DFT results

When an added C atom (bonded to 2 O at 1.34 Å and 1 Si at 1.82 Å; 1.2 Å into the amorphous SiO2 from the interface) at interstitial C (charge -1; spin moment 1 μB; 1.2 Å into the amorphous SiO2 from the interface) in a stack of SiO$_2$/4H-SiC(1-100) is calculated with HSE06 (remark: one small model of the interface), the q$_{IAO}$(C) in the ground state is 0.00 e.